{"formula": "Sr2Mg2SiGe", "sg": "P21/m, #11", "xc": "vdW-DF-cx", "density of states within about 0.4 eV of the Fermi level [states/eV per atom]": 0.145}
{"formula": "V2RuIrRh8", "sg": "C2/m, #12", "xc": "HSE12s", "density of states within about 0.4 eV of the Fermi level [states/eV per atom]": 0.597}
{"formula": "UWB4", "sg": "Cmmm, #65", "case": "+1% biaxial strain in the (001) plane", "xc": "DFT (PBEsol)", "density of states within about 0.4 eV of the Fermi level [states/eV per atom]": 0.831, "spin polarisation near the Fermi level [%]": 14.70, "energy relative to the unstrained cell [meV/atom]": 2.668, "mean in-plane stress, positive in tension [GPa]": 4.228}
{"formula": "Ta2MoPd9", "sg": "P4/mmm, #123", "case": "+2.4% biaxial strain in the (001) plane", "xc": "MVS", "density of states within about 0.4 eV of the Fermi level [states/eV per atom]": 0.671, "spin polarisation near the Fermi level [%]": 38.54, "largest spin moment on one atom [μB]": 2.761}
{"formula": "Hf2Nb2WC5", "sg": "R3m, #160", "case": "at 3 GPa", "xc": "DFT (PBEsol)", "density of states within about 0.4 eV of the Fermi level [states/eV per atom]": 0.290}
{"formula": "HfCrNb2C4", "sg": "C2/m", "case": "spins alternating (010) planes", "xc": "DFT (PBEsol)", "density of states within about 0.4 eV of the Fermi level [states/eV per atom]": 0.411, "largest spin moment on one atom [μB]": 1.756, "energy relative to the ferromagnetic start [meV per Cr atom]": 23.22}
{"formula": "Au2CuAlTe4", "sg": "Aem2", "case": "at 0.5 GPa", "xc": "hybrid DFT (HSE06)", "density of states within about 0.4 eV of the Fermi level [states/eV per atom]": 0.450}
{"formula": "Pt2Ge3Si", "sg": "Aem2, #39", "xc": "DFT (r2SCAN)", "density of states within about 0.4 eV of the Fermi level [states/eV per atom]": 0.277}
{"formula": "La18Ir3CoNi2", "sg": "P-1, #2", "xc": "hybrid DFT (HSE06)", "density of states within about 0.4 eV of the Fermi level [states/eV per atom]": 0.959}
{"formula": "Cu2CdSnSeTe3", "sg": "Cm, #8", "xc": "DFT (PBEsol)", "density of states within about 0.4 eV of the Fermi level [states/eV per atom]": 0.132}
{"formula": "Co3AsO8", "sg": "R-3m, #166", "xc": "r2SCAN-L", "remark": "doubtful: the average over energy may be far from the value at the Fermi level itself, and can even change the other way", "density of states within about 0.4 eV of the Fermi level [states/eV per atom]": 0.638}
{"formula": "SnMo3S6Te2", "sg": "P3m1, #156", "xc": "rMS-RPBEl", "density of states within about 0.4 eV of the Fermi level [states/eV per atom]": 0.102}
{"formula": "SrPd4O8", "sg": "R-3m", "xc": "AM05", "density of states within about 0.4 eV of the Fermi level [states/eV per atom]": 0.805}
{"formula": "Sc2CrPt9", "sg": "P4/mmm, #123", "xc": "AM05", "density of states within about 0.4 eV of the Fermi level [states/eV per atom]": 0.846, "spin polarisation near the Fermi level [%]": 31.70, "largest spin moment on one atom [μB]": 2.706}
{"formula": "Pt4AuNi5", "sg": "P4/mmm, #123", "case": "spins ferromagnetic", "xc": "DFT (PBEsol)", "density of states within about 0.4 eV of the Fermi level [states/eV per atom]": 1.452, "spin polarisation near the Fermi level [%]": -36.21, "largest spin moment on one atom [μB]": 0.724}
{"formula": "W2Mo2NbCrC6", "sg": "Cm, #8", "xc": "TASK", "density of states within about 0.4 eV of the Fermi level [states/eV per atom]": 0.311}
{"formula": "Sr4In2Hg6Sn3Ge5", "sg": "Fmm2, #42", "xc": "DFT (r2SCAN)", "density of states within about 0.4 eV of the Fermi level [states/eV per atom]": 0.261}
{"formula": "Ca2PtRhSi2", "sg": "P21/m, #11", "case": "-1.5% biaxial strain in the (001) plane", "xc": "r2SCAN-L", "density of states within about 0.4 eV of the Fermi level [states/eV per atom]": 0.567}
{"formula": "HfZrTi2Nb4Ge4", "sg": "Amm2, #38", "case": "+1% uniaxial strain along [100]", "xc": "DFT (r2SCAN)", "density of states within about 0.4 eV of the Fermi level [states/eV per atom]": 0.537, "energy relative to the unstrained cell [meV/atom]": 1.502, "uniaxial stress, positive in tension [GPa]": 2.779}
{"formula": "BaCaLi2Bi4", "sg": "Imma", "xc": "BEEF-vdW", "remark": "doubtful", "density of states within about 0.4 eV of the Fermi level [states/eV per atom]": 0.639}
{"formula": "HfZr3Pt4Pd8", "sg": "I4/mmm", "xc": "DFT (r2SCAN)", "density of states within about 0.4 eV of the Fermi level [states/eV per atom]": 0.458}
{"formula": "Co2PdSe4", "sg": "P-1", "case": "C2/m order", "xc": "hybrid DFT (HSE06)", "density of states within about 0.4 eV of the Fermi level [states/eV per atom]": 0.299}
{"formula": "LaPdSb2", "sg": "P4/nmm, #129", "xc": "DFT (PBEsol)", "density of states within about 0.4 eV of the Fermi level [states/eV per atom]": 0.604}
{"formula": "Ti2TaNbNi2Al10", "sg": "I4/mmm, #139", "xc": "TASK", "density of states within about 0.4 eV of the Fermi level [states/eV per atom]": 0.544, "spin polarisation near the Fermi level [%]": 2.60, "largest spin moment on one atom [μB]": 1.002}
{"formula": "Ru2Co11NiZn2", "sg": "I4/mmm, #139", "case": "+2% biaxial strain in the (001) plane, other dimensions held", "xc": "SOGGA11", "density of states within about 0.4 eV of the Fermi level [states/eV per atom]": 1.692, "spin polarisation near the Fermi level [%]": -25.55, "largest spin moment on one atom [μB]": 1.446}
{"formula": "SnVPt2Se8", "sg": "P2/m, #10", "xc": "DFT (r2SCAN)", "density of states within about 0.4 eV of the Fermi level [states/eV per atom]": 0.290, "spin polarisation near the Fermi level [%]": 43.06, "largest spin moment on one atom [μB]": 1.619}
{"formula": "Ti4CoCu8Al3", "sg": "P4/mmm, #123", "xc": "DFT (r2SCAN)", "density of states within about 0.4 eV of the Fermi level [states/eV per atom]": 0.548, "spin polarisation near the Fermi level [%]": 4.19, "largest spin moment on one atom [μB]": 1.806}
{"formula": "SrCa7Ni4", "sg": "P1, #1", "case": "+1.5% biaxial strain in the (100) plane", "xc": "DFT (r2SCAN)", "density of states within about 0.4 eV of the Fermi level [states/eV per atom]": 0.795, "energy relative to the unstrained cell [meV/atom]": 1.833, "mean in-plane stress, positive in tension [GPa]": 0.617}
{"formula": "Ga6N2P3Sb", "sg": "Pm, #6", "xc": "DFT (r2SCAN)", "density of states within about 0.4 eV of the Fermi level [states/eV per atom]": 0.080}
{"formula": "Y7Ni2TeSe", "sg": "Imm2, #44", "case": "+1% uniaxial strain along [001]", "xc": "r2SCAN+rVV10", "remark": "doubtful: the average over energy may be far from the value at the Fermi level itself, and can even change the other way", "density of states within about 0.4 eV of the Fermi level [states/eV per atom]": 0.826}
{"formula": "TaSi2", "sg": "Pnma, #62", "case": "on the lattice of MoSi2", "xc": "DFT (PBEsol)", "density of states within about 0.4 eV of the Fermi level [states/eV per atom]": 0.472}
{"formula": "Ag3CuBr8", "sg": "R-3m, #166", "case": "at 1 GPa", "xc": "BLYP", "density of states within about 0.4 eV of the Fermi level [states/eV per atom]": 0.971}